According to DFT-PBEsol, alpha-GeTe has an elastic tensor component C33 of 54.5 GPa, an elastic tensor component C44 of 40.9 GPa and an elastic tensor component C66 of 44.1 GPa.
At the DFT-r2SCAN level, Cu2Mg (space group Fd-3m) shows an elastic tensor component C33 of 147 GPa, an elastic tensor component C44 of 48.5 GPa and an elastic tensor component C66 of 48.5 GPa. In the lab, it shows a C44 of 42.3 GPa.
At the RPBE level, alpha-Sc shows an elastic tensor component C33 of 67.8 GPa. Measurements on Sc (P63/mmc) find a C33 of 107 GPa (hcp, 300 K).